DFT results

1. Cu2IrHg (P4/mmm), on the lattice of Cu2IrZn: AM05 DOS within ~0.2 eV of EF 0.493 states/eV per atom, average electron speed at the Fermi level 5.074 10⁵ m/s
2. Ni4LaSi (Cmmm): HSE12s+SOC DOS within ~0.2 eV of EF 0.432 states/eV per atom
3. FePbF6 (Fm-3m): MS-PBEl DOS within ~0.2 eV of EF 0.109 states/eV per atom, spin polarization around the Fermi energy -43.48 %, largest local spin magnetic moment μ_spin 4.008 μB
4. PtPd3Mn4 (P4/mmm): HSE06 (remark: not the ground state) DOS within ~0.2 eV of EF 0.222 states/eV per atom, largest local spin magnetic moment μ_spin 4.458 μB
5. CsCl-type ReTi: GGA-PBEsol DOS within ~0.2 eV of EF 0.736 states/eV per atom, average electron speed at the Fermi level 6.349 10⁵ m/s, directionally averaged bare plasma frequency 7.912 eV, ρ × λ (directional average) 6.250 10⁻¹⁶ Ω m²
6. rock-salt TiN (Fm-3m): GGA-PBEsol DOS within ~0.2 eV of EF 0.402 states/eV per atom, average electron speed at the Fermi level 7.301 10⁵ m/s, directionally averaged bare plasma frequency 7.913 eV, ρ × λ (directional average) 5.961 10⁻¹⁶ Ω m² [observed: plasma energy = 7 eV]
7. Cd5LiPd2 (Cmmm): GGA-PBEsol DOS within ~0.2 eV of EF 0.329 states/eV per atom
8. Ni2PtRhGe2 (P4mm): GGA-PBEsol DOS within ~0.2 eV of EF 0.428 states/eV per atom, Voigt–Reuss–Hill shear modulus 59.66 GPa, VRH Young's modulus 163.8 GPa, elastic stiffness constant C11 258.7 GPa, elastic stiffness constant C12 195.0 GPa, elastic stiffness constant C13 172.7 GPa
9. Zr2Ga (P63/mmc): GAM DOS within ~0.2 eV of EF 0.959 states/eV per atom
10. InZnF6 (R-3), +5.4% shear strain between [0001] and [1-100]: GGA-PBEsol DOS within ~0.2 eV of EF 0.982 states/eV per atom, energy difference ΔE with respect to the unstrained lattice 4.234 meV per atom, shear stress 1.802 GPa
11. ZnMg3Ca (I4mm): BEEF-vdW DOS within ~0.2 eV of EF 0.613 states/eV per atom
12. CrTa4 (R-3m): LDA DOS within ~0.2 eV of EF 1.151 states/eV per atom
13. Ta4Mo3 (P6/mmm): LDA DOS within ~0.2 eV of EF 0.900 states/eV per atom
14. CdAu3Y4 (P4/mmm): vdW-DF2 DOS within ~0.2 eV of EF 0.732 states/eV per atom
15. Nb4Ti (R-3m): HSE06 DOS within ~0.2 eV of EF 1.123 states/eV per atom
16. stannite-type SnMnCu2Se4: r2SCAN+rVV10 DOS within ~0.2 eV of EF 0.045 states/eV per atom, spin polarization around the Fermi energy 58.70 %, largest local spin magnetic moment μ_spin 4.397 μB
17. ScZrRuPt (F-43m), +1% biaxial strain in the (001) plane: SOGGA DOS within ~0.2 eV of EF 0.682 states/eV per atom, average electron speed at the Fermi level 4.592 10⁵ m/s, average in-plane stress (tensile positive) -0.297 GPa
18. Er3CdN (Pm-3m): HISS DOS within ~0.2 eV of EF 0.186 states/eV per atom, spin polarization around the Fermi energy -15.82 %, largest local spin magnetic moment μ_spin 2.997 μB
19. MoZrN (P31m): revTPSS DOS within ~0.2 eV of EF 0.368 states/eV per atom
20. TiZrIn (I4mm), on the lattice of ScZrIn: PBEsol+SOC DOS within ~0.2 eV of EF 0.825 states/eV per atom, average electron speed at the Fermi level 3.016 10⁵ m/s
21. V2BaKO6 (Fm-3m), on the lattice of KBaTa2O6: GAM DOS within ~0.2 eV of EF 0.234 states/eV per atom, spin polarization around the Fermi energy 96.04 %, largest local spin magnetic moment μ_spin 0.804 μB
22. LuAg2In (Fm-3m), on the lattice of ScAg2In: SCAN DOS within ~0.2 eV of EF 0.301 states/eV per atom, average electron speed at the Fermi level 8.119 10⁵ m/s
23. Rh3Ti2Y (P4/mmm): GGA-PBEsol DOS within ~0.2 eV of EF 0.780 states/eV per atom, Voigt–Reuss–Hill shear modulus 51.87 GPa, VRH Young's modulus 140.6 GPa, elastic stiffness constant C11 225.3 GPa, elastic stiffness constant C12 126.1 GPa, elastic stiffness constant C13 122.7 GPa
24. Pd2Ta (Immm), +1.2% biaxial strain in the (001) plane: GGA-PBEsol (remark: doubtful: the average over energy may be far from the value at the Fermi level itself, and can even change the other way) DOS within ~0.2 eV of EF 0.597 states/eV per atom